First-principles data

nitratine (sodium nitrate) (R3̄c) was studied in GGA-PBEsol, where its static dielectric constant equals 5. Experiment gives it a static permittivity of 6.85 (292 K, at 200 kHz).
Within GGA-PBEsol, α-quartz SiO2 (P3121) (+2% uniaxial strain along [0001], other dimensions held) is found to have a static dielectric constant of 5. Measurements on unstrained SiO2 (quartz, P3121) find a static permittivity of 4.2.
YSc₂InN₄ (yttrium scandium indium nitride) (I4̄m2) was studied in GGA-PBE (remark: doubtful), where its static dielectric constant equals 83.
AlBN₂ (P3m1) (+2% (0001) biaxial strain) was studied in GGA-PBEsol, where its static dielectric constant equals 11.
NaSnP (sodium tin phosphide) (P6₃mc) (+2% (101̄0) biaxial strain) was studied in GGA-PBE (remark: doubtful), where its static dielectric constant equals 17.
Ga2Al2PAs3 (P-4m2) (-1% biaxial strain in the (001) plane) was studied in r²SCAN, where its static dielectric constant equals 11.
ordered AlP₀.₇₅As₀.₂₅ (Amm2) (+1% (001) biaxial strain) was studied in GGA-PBE, where its static dielectric constant equals 11.
cubic RbCdF3 (Pm-3m) was studied in GGA-PBEsol, where its static dielectric constant equals 18.
cubic double perovskite Sr₂AlSbO₆ (+0.75% [110] uniaxial strain) was studied in GGA-PBE, where its static dielectric constant equals 21.
GaAlP2 (Pmn21) (-3% biaxial strain in the (001) plane) was studied in GGA-PBEsol, where its static dielectric constant equals 11.
MgO (Fm-3m) (+1% biaxial strain in the (001) plane) was studied in GGA-PBEsol, where its static dielectric constant equals 11. Experiment gives unstrained MgO (Fm-3m) a static permittivity of 9.6 (298 K, dc).
HfSnS₄ (hafnium tin sulfide) (P3̄m1) (P = 0.5 GPa) was studied in PBE+D3(BJ), where its static dielectric constant equals 22.